Computed values

[binary-encounter-Bethe (BEB) theory on Hartree-Fock orbitals with an ωB97M-V threshold] gaseous BCl2(NC4H8), name: dichloro(pyrrolidino)borane (remark: this method missed its lab check): peak total electron-impact ionization cross section = 19.0 Å²
[binary-encounter-Bethe (BEB) theory on Hartree-Fock orbitals with an ωB97M-V threshold] gaseous SiH3(iBu), name: isobutylsilane (remark: this method missed its lab check): peak total electron-impact ionization cross section = 14.8 Å²
[binary-encounter-Bethe (BEB) theory on G0W0 levels//ωB97X-D3(BJ)] gaseous Al(iPr)Cl, name: chloro(isopropyl)aluminium (remark: this method missed its lab check): peak total electron-impact ionization cross section = 15.9 Å²
[binary-encounter-Bethe (BEB) theory on G0W0 levels//ωB97X-D3(BJ)] gaseous Zn(OAc), name: (acetato)zinc (remark: this method missed its lab check): peak total electron-impact ionization cross section = 10.7 Å²
[binary-encounter-Bethe (BEB) theory on G0W0 levels//ωB97X-D3(BJ)] gaseous Ru(OH)2, name: dihydroxoruthenium (remark: not checked against measurements): peak total electron-impact ionization cross section = 10.4 Å², electron energy at the peak of the ionization cross section = 84 eV
[binary-encounter-Bethe (BEB) theory on G0W0 levels//ωB97X-D3(BJ)] gaseous AlMe(iBu), name: isobutyl(methyl)aluminium (remark: this method missed its lab check): peak total electron-impact ionization cross section = 19.2 Å²
[binary-encounter-Bethe (BEB) theory on Hartree-Fock orbitals with an ωB97M-V threshold] gaseous Ni(OH)(hfac), name: (hexafluoroacetylacetonato)(hydroxo)nickel (remark: not checked against measurements; its ionization threshold is unsure): peak total electron-impact ionization cross section = 18.6 Å², electron energy at the peak of the ionization cross section = 117 eV
[binary-encounter-Bethe (BEB) theory on G0W0 levels//ωB97X-D3(BJ)] gaseous SiH2F, name: fluorosilyl radical (remark: this method missed its lab check): peak total electron-impact ionization cross section = 4.94 Å²
[binary-encounter-Bethe (BEB) theory on G0W0 levels//ωB97X-D3(BJ)] gaseous MgCp2(OH2), name: aquabis(cyclopentadienyl)magnesium (remark: this method missed its lab check): peak total electron-impact ionization cross section = 30.5 Å²
[binary-encounter-Bethe (BEB) theory on G0W0 levels//ωB97X-D3(BJ)] gaseous HfF2, name: hafnium difluoride (remark: not checked against measurements; the spin-orbit correction may lower a closed shell slightly too much): peak total electron-impact ionization cross section = 7.18 Å², electron energy at the peak of the ionization cross section = 82 eV
[binary-encounter-Bethe (BEB) theory on G0W0 levels//ωB97X-D3(BJ)] gaseous Rh(allyl), name: (allyl)rhodium (remark: not checked against measurements): peak total electron-impact ionization cross section = 17.5 Å², electron energy at the peak of the ionization cross section = 68 eV
[binary-encounter-Bethe (BEB) theory on G0W0 levels//ωB97X-D3(BJ)] gaseous InMe(NMe3), name: methyl(trimethylamine)indium (remark: this method missed its lab check): peak total electron-impact ionization cross section = 20.3 Å²
[binary-encounter-Bethe (BEB) theory on Hartree-Fock orbitals with an ωB97M-V threshold] gaseous GeH(OMe), name: hydrido(methoxo)germanium (remark: this method missed its lab check): peak total electron-impact ionization cross section = 8.16 Å²
[binary-encounter-Bethe (BEB) theory on G0W0 levels//ωB97X-D3(BJ)] gaseous Ru(CO)3(OH2), name: aquatricarbonylruthenium (remark: not checked against measurements): peak total electron-impact ionization cross section = 18.8 Å², electron energy at the peak of the ionization cross section = 84 eV
[binary-encounter-Bethe (BEB) theory on G0W0 levels//ωB97X-D3(BJ)] gaseous SnEt4, name: tetraethyltin (remark: this method missed its lab check): peak total electron-impact ionization cross section = 29.4 Å²
[binary-encounter-Bethe (BEB) theory on G0W0 levels//ωB97X-D3(BJ)] gaseous ReF5, name: rhenium pentafluoride (remark: not checked against measurements): peak total electron-impact ionization cross section = 10.3 Å², electron energy at the peak of the ionization cross section = 114 eV
[binary-encounter-Bethe (BEB) theory on G0W0 levels//ωB97X-D3(BJ)] gaseous LuF, name: lutetium monofluoride (remark: not checked against measurements): peak total electron-impact ionization cross section = 6.35 Å², electron energy at the peak of the ionization cross section = 77 eV
[binary-encounter-Bethe (BEB) theory on Hartree-Fock orbitals with an ωB97M-V threshold] gaseous Al(O)H, name: hydridooxoaluminium (remark: this method missed its lab check): peak total electron-impact ionization cross section = 5.50 Å²
[binary-encounter-Bethe (BEB) theory on Hartree-Fock orbitals with an ωB97M-V threshold] gaseous Pt(CO)3(SMe2), name: tricarbonyl(dimethyl sulfide)platinum (remark: not checked against measurements): peak total electron-impact ionization cross section = 22.3 Å², electron energy at the peak of the ionization cross section = 82 eV
[binary-encounter-Bethe (BEB) theory on G0W0 levels//ωB97X-D3(BJ)] gaseous NiH(dmap), name: (1-dimethylamino-2-propoxo)hydridonickel (remark: not checked against measurements): peak total electron-impact ionization cross section = 21.5 Å², electron energy at the peak of the ionization cross section = 86 eV
[binary-encounter-Bethe (BEB) theory on G0W0 levels//ωB97X-D3(BJ)] gaseous As(OMe)2, name: dimethoxoarsenic (remark: this method missed its lab check): peak total electron-impact ionization cross section = 13.4 Å²
[binary-encounter-Bethe (BEB) theory on G0W0 levels//ωB97X-D3(BJ)] gaseous B(NH3), name: ammineboron (remark: this method missed its lab check): peak total electron-impact ionization cross section = 6.65 Å²
[binary-encounter-Bethe (BEB) theory on G0W0 levels//ωB97X-D3(BJ)] gaseous SOCl, name: chlorooxosulfur (remark: this method missed its lab check): peak total electron-impact ionization cross section = 7.92 Å²
[binary-encounter-Bethe (BEB) theory on G0W0 levels//ωB97X-D3(BJ)] gaseous i-C4H10, name: isobutane (remark: this method missed its lab check): peak total electron-impact ionization cross section = 12.1 Å²